formula, symmetry, functional, calculated band gap energy E_g of the free-standing monolayer [eV]
Na2TiCl6, No. 148, HSE06, 3.79